First-principles data

reaction MoCp(CO)2(NO)* → Mo(CO)2(NO)* + (Cp)* on Mo(110) precovered with 1.7 (Cp) per nm², 1.75 nm² surface supercell by r²SCAN+rVV10//rev-vdW-DF2 (remark: the same calculation in rev-vdW-DF2 missed its lab check on clean surfaces' barriers; the barrier may be too high, as the path starts above the reactants' lowest state; the clean surface's value is doubtful) → energy of the transition state less that on the clean surface, both relative to the gas -0.05 eV
bond-breaking step SiH(CH$_3$)$_3$* → Si(CH$_3$)$_3$* + H* on silicon-precovered ruthenium (0001), 11.8 Si nm⁻², 1.02 nm² surface supercell by rev-vdW-DF2 (remark: this method missed its lab check on clean surfaces' barriers; the surface itself rearranges; counts from the reactant's rearranged layer; the clean surface's value is doubtful) → energy of the transition state less that on the clean surface, both relative to the gas 0.05 eV